Computed values

At the r2SCAN level, In substituting for Ti in Ba2ZrTiO6 in Fm-3m (1 in 4) shows a unit cell dimension a of 8.261 Å, an average bond length at the dopant site (6 nearest neighbors) of 2.117 Å and a relative change in mean atomic volume of 2.602 %.
According to HSE06, a S_O center (site 3 of 3) in Ca3Lu4O9 in R3, rhombohedral (x_S = 11.1%) has a unit cell dimension a of 5.885 Å, a lattice parameter c of 25.12 Å, an average bond length at the dopant site (3 nearest neighbors) of 2.642 Å and a relative change in mean atomic volume of 6.502 %.
At the r2SCAN level, Fe substituting for Pt in PtIn6 in P4/mmm (1 in 4) shows a unit cell dimension a of 4.565 Å, a lattice parameter c of 8.196 Å, an average bond length at the dopant site (8 nearest neighbors) of 2.759 Å and a relative change in mean atomic volume of -0.241 %.
According to r2SCAN, Ta substituting for Nb in Zr3NbC2N2 in R-3m (1 in 4) has a unit cell dimension a of 3.247 Å, a lattice parameter c of 31.76 Å, an average bond length at the dopant site (6 nearest neighbors) of 2.254 Å and a relative change in mean atomic volume of -0.116 %.